Computed values

triclinic CaKI2Br in P1, No. 1 | MS-PBEl | KCaBr3–KCaI3 mixing energy (R-3 endmembers as reference): 6.556 meV per atom